Simulation summary

We ran LDA on anatase TiO2 co-doped with 1 Er and 1 Ta on Ti sites per 8 formula units (lowest arrangement found, stress-free, space group P1, the ideal anatase cell's axes a ≤ b) (remark: not checked against measurements; includes local shifts around the defects) and found that its avg. Ti polar shift ∥ a is 0.008 Å, its mean Ti polar displacement along the b axis is 0.001 Å and its site-averaged Ti polar displacement δc is 0.048 Å.
We ran r2SCAN+rVV10 on a C atom (in C3H9Si; bonded to 3 H and Si; one of 3 alike) of the adsorbed product of the step SiMe3(NMe2) → SiMe3* + NMe2* on clean (100)-oriented MgO surface (coverage 0.71 per nm²) (remark: the product may have lower forms) and found that its carbon–hydrogen bond length is 1.09 Å, its carbon–silicon bond length is 1.87 Å and its z coordinate relative to the highest non-hydrogen atom of the slab without adsorbate is 2.9 Å.
We ran B2GP-PLYP-D3(BJ)//ωB97X-D3(BJ) on dissociative electron attachment to gas-phase SiFBrI yielding SiFBr⁻ + I (remark: not checked against measurements) and found that its reaction threshold energy from thermochemistry at 0 K is 0.46 eV.
When an arsenic substitutional on oxygen (AsO) in ZnO (charge -1, no free-carrier scattering, 1e20 defects/cm³) is calculated with HSE06 (partly with r2SCAN force constants) + T-matrix and Boltzmann transport (remark: the same calculation in r2SCAN missed its lab check on dopants that give free carriers; the defect's scattering is probably a little low; the longest shear waves are probably too slow), the mean phonon-defect scattering rate at 0.5 THz (force-constant perturbation only) is 0.048 ns⁻¹ and the mean phonon-defect scattering rate at 1 THz (force-constant perturbation only) is 0.81 ns⁻¹.
When an O atom (bonded to 1 Ga and 2 Zn at 1.82 to 1.95 Å) in amorphous InGaZnO_x (In/Ga/Zn molar ratio 2/1/2) (defect-free, quenched sample 2) is calculated with HSE06 on r2SCAN geometries (remark: such values missed their lab check; a learned potential made the glass), the ¹⁷O QCC (C_Q) is 5.04 MHz.
When Pb on Sn's site in Zn2SnO4 in P4122 (with the pure elements as reservoirs) is calculated with rev-vdW-DF2 with HSE06 band edges (remark: not checked against measurements), the defect formation energy at mid-gap is 2.77 eV and the thermodynamically stable charge state at EF = E_VBM + Eg/2 is 0.00 e.
We ran r2SCAN+rVV10 on the reaction O-H* + Hf(MeCp)2Me(OMe) → O-Hf(MeCp)2(OMe)* + CH4 (Hf(MeCp)2Me(OMe) = methoxo(methyl)bis(methylcyclopentadienyl)hafnium) on Cu2O(100) model of the Cu native oxide, with 5.6 bridging OH sites per nm² (1.43 nm² cell) and found that its atoms-in-molecules (AIM) charge of the reacting O atom at the transition state is -1.23 e, its atoms-in-molecules (AIM) charge of the reacting H atom at the transition state is 0.51 e, its atoms-in-molecules (AIM) charge of the reacting Hf atom at the transition state is 2.35 e and its atoms-in-molecules (AIM) charge of the reacting C atom at the transition state is -0.45 e.
We ran scalar-relativistic ωB97M-V on an isolated pair of neutral Nb and Bi atoms (lowest electronic state found, relative to the separate atoms) (remark: not checked against measurements; lacks spin-orbit coupling, which matters here) and found that its pair interaction energy at an interatomic distance of 1.1 Å is 197.5 eV, its pair interaction energy at an interatomic distance of 1.2 Å is 132.7 eV, its pair interaction energy at an interatomic distance of 1.3 Å is 90.17 eV, its pair interaction energy at an interatomic distance of 1.4 Å is 61.42 eV, its pair interaction energy at an interatomic distance of 1.5 Å is 41.47 eV and its pair interaction energy at an interatomic distance of 1.6 Å is 27.47 eV.
When MoOF4 adsorbed on a full inhibitor layer of butanethiol (bound by BuSH → C4H9S* + ½ H2; 5.6 per nm²), less one molecule per cell, on clean TiN (100) facet (1.78 nm² cell) is calculated with transition-state theory on rev-vdW-DF2//r2SCAN+rVV10 (remark: not checked against measurements; it binds more strongly between the inhibitors; the adsorbed precursor is ionized, so this holds only at about one per cell; the reference layer relaxed to a lower form; with estimated vibrations), the Ea(molecular desorption, 400 °C) in the Arrhenius rate law is 0.50 eV, the log10 of the molecular desorption rate constant in s⁻¹ at 250 °C is 11.1, the log10 of the molecular desorption rate constant in s⁻¹ at 400 °C is 12.2 and the log10 of the molecular desorption rate constant in s⁻¹ at 550 °C is 12.8.
When the aqueous oxidation of the Ga-P bond of GaCl2(H2O)-PH2 (a cluster model of GaP) by Br2 (3 further explicit waters, etchant at 1 mol/L, multistep oxidation) is calculated with B3LYP-D4/C-PCM (remark: this method missed its lab check; the metal has fewer neighbors than in many solids, so may react far more easily than its film; the metal may hold too few waters; ωB97M-V's barriers on metals are below measured ones), the ΔG(lower → upper point) at T = 25 °C using the barrier-determining pair from ωB97M-V is 12.6 kJ/mol.
When N occupying the oxygen site in amorphous 5:1:3 In-Ga-Zn oxide (at an O site originally bonded to Zn at 1.91 Å, Zn at 1.98 Å, In at 2.16 Å, In at 2.23 Å) is calculated with HISS (remark: a learned potential made the glass; not checked against measurements, and a related check on crystals missed; one site in one model), the trap depth Ec − Et (+1/−1) is 1.25 eV and the trap level Et − Ev (+1/−1) is 1.71 eV.
When the T2 (I3) stacking fault on (0001) in Mg in P6_3/mmc is calculated with r²SCAN (remark: rough), the expansion normal to the fault plane is 0.03 Å.
When the reaction C5H7O2* + H2O → Hacac + OH* at a full inhibitor layer of acetylacetone (enol) (bound by Hacac + OH* → C5H7O2* + H2O; 2.0 per nm²) on a-TiO2 with an OH site density of 4.1 sites/nm² (1.46 nm² cell, gas at 10 Pa) is calculated with transition-state theory on r2SCAN+rVV10 (remark: this method missed its lab check on layers' densities and losses; one patch of a glass that a learned potential made; the loss may only thin the layer), the log10 of the net rate per site in s⁻¹ at 150 °C, ignoring competing reactions is -2.2, the log10 of the net rate per site in s⁻¹ at 250 °C, ignoring competing reactions is -0.6, the log10 of the net rate per site in s⁻¹ at 350 °C, ignoring competing reactions is 0.1 and the log10 of the net rate per site in s⁻¹ at 450 °C, ignoring competing reactions is 0.3.
We ran ωB97M-V//ωB97X-D3(BJ) on the HfCl3⁺ + I dissociation pathway of isolated HfCl3I⁺ (remark: not checked against measurements) and found that its dissociation energy at 0 K is 1.53 eV.
When Mo(NH2)Cl* dissociation to MoCl* + NH2* on β-Mo2N(001) (Mo/N termination) is calculated with harmonic transition-state theory on r2SCAN+rVV10//rev-vdW-DF2 (remark: the same calculation in rev-vdW-DF2 missed its lab check on barriers), the log10 of the site-normalized backward rate constant in s⁻¹ at unit coverages, 300 °C is 9.1.
We ran ωB97M-V without VV10//ωB97X-D3(BJ) on gaseous Ti(SH)3 (name: tris(sulfanyl)titanium) (remark: not checked against measurements) and found that its average static electronic dipole polarizability is 15.7 Å3.